{"formula": "reaction CH3OH* → CH2OH* + H* on Ir(211) precovered with 1.6 hfac per nm²", "case": "1.82 nm² cell, hfac: hexafluoroacetylacetonate", "xc": "rev-vdW-DF2", "remark": "this method missed its lab check on clean surfaces' barriers; any barrier to entering the layer is left out", "transition-state energy relative to the gas-phase reactant [eV]": -0.96}
{"formula": "reaction (CH3)2NNH2* → N(CH3)2* + NH2* on Rh(111) precovered with 1.9 (MeCp) per nm²", "case": "supercell area of 1.57 nm²", "xc": "rev-vdW-DF2", "remark": "this method missed its lab check on clean surfaces' barriers; any barrier to entering the layer is left out", "transition-state energy relative to the gas-phase reactant [eV]": -0.90}
{"formula": "reaction Ti(N(CH3)2)3(Cp)* → Ti(N(CH3)2)2(Cp)* + N(CH3)2* on Si-terminated C54-TiSi2(111) precovered with 8.8 Si per nm²", "case": "supercell area of 1.82 nm²", "xc": "RPBE//rev-vdW-DF2", "remark": "the surface itself rearranges; the search may have missed a lower arrangement of the layer", "transition-state energy relative to the gas-phase reactant [eV]": 1.00, "ΔETS relative to the clean surface (gas-phase reference for both) [eV]": -0.12}
{"formula": "elementary step CH3CH2I* → C2H5* + I* on C2H5-precovered Ru(0001) (4.9 C2H5/nm²)", "case": "supercell area of 1.02 nm²", "xc": "r²SCAN+rVV10//rev-vdW-DF2", "remark": "the same calculation in rev-vdW-DF2 missed its lab check on clean surfaces' barriers; the layer has a lower arrangement that the search missed; the program warned about an electronic state; the search may have missed a lower arrangement of the layer; any barrier to entering the layer is left out", "transition-state energy relative to the gas-phase reactant [eV]": -0.75}
{"formula": "WO2Cl2(ads) → WO2Cl(ads) + Cl(ads) on WSi2(112) (tetragonal, Si termination, O precoverage 12.9 nm⁻²)", "case": "supercell area of 1.24 nm²", "xc": "r²SCAN+rVV10//rev-vdW-DF2", "remark": "the same calculation in rev-vdW-DF2 missed its lab check on clean surfaces' barriers; the surface itself rearranges; may include a further rebuilding of the surface; any barrier to entering the layer is left out", "transition-state energy relative to the gas-phase reactant [eV]": -0.21}
{"formula": "the reaction Co(iPr-dad)2* → Co(CH3CH(CH3)NCHCNCH(CH3)CH3)(iPr-dad)* + H* on Co/Si-terminated CoSi(100) precovered with 0.6 iPr-dad per nm²", "case": "1.56 nm² cell, iPr-dad: 1,4-diisopropyl-1,4-diazabutadiene", "xc": "optB88-vdW//rev-vdW-DF2", "remark": "the same calculation in rev-vdW-DF2 missed its lab check on clean surfaces' barriers; any barrier to entering the layer is left out", "transition-state energy relative to the gas-phase reactant [eV]": -1.63}
{"formula": "the reaction Mo(PF3)6* → Mo(PF3)5* + PF3* on Mo(110) precovered with 8.0 CO per nm²", "case": "1.75 nm² cell", "xc": "RPBE//rev-vdW-DF2", "transition-state energy relative to the gas-phase reactant [eV]": 1.92}
{"formula": "Si3H8* → SiH3SiHSiH3* + H* on Si-terminated RhSi(011) (MnP type, b < a < c) with 10.1 F nm⁻² preadsorbed", "case": "supercell area of 1.58 nm²", "xc": "rev-vdW-DF2", "remark": "this method missed its lab check on clean surfaces' barriers; the layer has a lower arrangement that the search missed; the surface itself rearranges; counts from the reactant's rearranged layer; the top may be too high, as its layer is in a higher form than the reactant's; may include a further rebuilding of the surface; any barrier to entering the layer is left out; DFT didn't follow the whole path", "transition-state energy relative to the gas-phase reactant [eV]": -0.86}
{"formula": "reaction NiCp(NO)* → Ni(cyclo[CCHCHCHCH])(NO)* + H* on Al-terminated NiAl(100)", "xc": "rev-vdW-DF2", "remark": "this method missed its lab check; it probably has a faster way to split", "transition-state energy relative to the gas-phase reactant [eV]": -2.60}
{"formula": "reaction NiCp2* → Ni(cyclo[CCHCHCHCH])(Cp)* + H* on Ni/Si-terminated NiSi(111) precovered with 3.9 I per nm²", "case": "supercell area of 1.54 nm²", "xc": "r²SCAN+rVV10//rev-vdW-DF2", "remark": "the same calculation in rev-vdW-DF2 missed its lab check on clean surfaces' barriers; any barrier to entering the layer is left out", "transition-state energy relative to the gas-phase reactant [eV]": -0.40}
{"formula": "surface reaction SiBr3I(a) → SiBr2I(a) + Br(a) on the Si termination of HfSi(210) (unit cell axes b < c < a)", "xc": "rev-vdW-DF2", "remark": "this method missed its lab check; a lower path, on which other bonds change too, may exist; the barrier may be too low, as DFT didn't follow the whole path; it probably has a faster way to split", "transition-state energy relative to the gas-phase reactant [eV]": -2.31}
{"formula": "the reaction Cu(P(CH3)3)(Cp)* → Cu(Cp)* + P(CH3)3* on Al/Cu-terminated θ-CuAl2(101)", "xc": "optB88-vdW//rev-vdW-DF2", "remark": "the same calculation in rev-vdW-DF2 missed its lab check", "transition-state energy relative to the gas-phase reactant [eV]": -1.30}